Calculated properties

rev-vdW-DF2 gives the reaction Hf(N(CH3)2)(NH2)(Cp)* → Hf(N(CH3)2)Cp(NH)* + H* on Hf/N-terminated HfN(100) (remark: the barrier may be too low, as DFT didn't follow the whole path) a N-H bond length in the transition state (breaking bond) of 1.36 Å, a magnitude of the TS imaginary frequency with the slab atoms held fixed of 1471 cm-1, a q_Bader(ads) at the TS of -0.63 e and a ΔZPE‡ (forward) of -0.16 eV.